Simulation summary

At the DFT-HSE06 level, the N_O-Si_La complex in hexagonal La2O3 (P-3m1) (charge -1, spin 1/2, on the O site with 4 La at a mean 2.39 Å, about C1 symmetry, nucleus: Si with 3 O at 1.67 to 1.71 Å, 1 N at 1.70 Å and 1 La at 3.16 Å, part of the defect, 3.92 Å from the atom with the most spin) (remark: this charge is never the stable one; the cell is far too small for this state) shows a site spin magnetisation (Voronoi-cell integration) of 0.004 electrons, a Ns↑ − Ns↓ in the atom's PAW sphere of 0.002 electrons, a p contribution to the site's PAW-sphere spin magnetisation of 0.001 electrons and an integrated d spin density inside the atomic PAW sphere of 0.001 electrons.
At the DD-PBE0 on HSE06 geometries level, the Pt_Si defect in 4H-SiC (4H polytype, charge +1, spin 1/2, on the hexagonal site of Si, about Cs symmetry, nucleus: Si with 4 C at 1.86 to 1.88 Å, 3.15 Å from the atom with the most spin) shows a site spin magnetisation (Voronoi-cell integration) of 0.014 electrons.
At the DD-PBE0 on HSE06 geometries level, the Y_Hf-Li_i complex in monoclinic HfO2 (P2_1/c) (charge +1, spin 1/2, about C1 symmetry, nucleus: Hf with 7 O at 2.03 to 2.23 Å, 2.23 Å from the atom with the most spin) (remark: a lower, rearranged state exists) shows a site spin magnetisation (Voronoi-cell integration) of -0.011 electrons.
At the r2SCAN on HSE06 geometries level, the Bi_Si-Se_Si complex in diamond cubic Si (Fd-3m) (charge 0, spin 1/2, about C3v symmetry, nucleus: Si with 3 Si at 2.33 to 2.34 Å and 1 Se at 2.44 Å, with the most spin, mean of 3 alike) (remark: probably depends on the cell's size) shows a site spin magnetisation (Voronoi-cell integration) of 0.110 electrons.
According to DD-PBE0 on HSE06 geometries, the Al_Hf-H_i complex in HfZrO4 (Pc) (polar orthorhombic phase, Hf and Zr in alternate (001) planes, charge -1, spin 1/2, about C1 symmetry, nucleus: Hf with 7 O at 2.06 to 2.34 Å, 3.28 Å from the atom with the most spin) (remark: this charge is never the stable one) has a site spin magnetisation (Voronoi-cell integration) of 0.076 electrons.
At the r2SCAN on HSE06 geometries level, C on O's site next to C on O's site in α-Al2O3 (R-3c) (charge +1, spin 1/2, about C1 symmetry, nucleus: Al with 5 O at 1.86 to 1.98 Å and 1 C at 2.04 Å, 2.04 Å from the atom with the most spin) shows a site spin magnetisation (Voronoi-cell integration) of 0.031 electrons.
According to PBEsol on HSE06 geometries, the Cl_O-Mg_Zr complex in monoclinic ZrO2 (P2_1/c) (charge -2, spin 1/2, on the O site with 3 Zr at a mean 2.09 Å, about C1 symmetry, nucleus: Zr with 7 O at 2.05 to 2.29 Å, 3.29 Å from the atom with the most spin) has a site spin magnetisation (Voronoi-cell integration) of 0.046 electrons.
At the PBEsol on HSE06 geometries level, B on Ga's site next to a vacancy of Ga in zinc-blende GaAs (F-43m) (charge 0, spin 3/2, about Cs symmetry, nucleus: As with 4 Ga at 2.45 to 2.47 Å, 7.27 Å from the atom with the most spin, mean of 2 alike) (remark: the ground state is unsure; not a gapped ground state in this method) shows a site spin magnetisation (Voronoi-cell integration) of 0.043 electrons.
At the DFT-HSE06 level, the La_Zr-La_Zr complex in ZrSiO4 (I4_1/amd) (charge -1, spin 1/2, about Cs symmetry, nucleus: La with 8 O at 2.27 to 2.49 Å, part of the defect, 2.39 Å from the atom with the most spin) shows a site spin magnetisation (Voronoi-cell integration) of 0.006 electrons, a Ns↑ − Ns↓ in the atom's PAW sphere of 0.001 electrons, a p contribution to the site's PAW-sphere spin magnetisation of 0.014 electrons and an integrated d spin density inside the atomic PAW sphere of -0.008 electrons.
At the r2SCAN on HSE06 geometries level, the Au_Ge defect in Ge-I (at the measured lattice, charge 0, spin 1/2, about Cs symmetry, nucleus: Ge with 3 Ge at 2.41 to 2.47 Å and 1 Au at 2.48 Å, 3.89 Å from the atom with the most spin) (remark: sensitive to the k-mesh) shows a site spin magnetisation (Voronoi-cell integration) of -0.001 electrons.
At the PBEsol on HSE06 geometries level, the Ru_Ga defect in wurtzite GaN (charge 0, spin 1/2, about Cs symmetry, nucleus: Ru with 4 N at 2.00 to 2.04 Å, part of the defect and with the most spin) shows a site spin magnetisation (Voronoi-cell integration) of 0.603 electrons.
According to r2SCAN on HSE06 geometries, the Sn_P defect in 3C-GaP (charge 0, spin 1/2, about C1 symmetry, nucleus: P with 4 Ga at 2.33 to 2.37 Å, 3.97 Å from the atom with the most spin) has a site spin magnetisation (Voronoi-cell integration) of 0.033 electrons.